Calculated properties

PBE run on GeSc2Te4(100) surface (I-4m2, no. 119), 8.7 Å film finished: theoretical band gap = 0.50 eV
LDA run on Al3PAs2 (I-4m2, no. 119) finished: theoretical band gap = 1.31 eV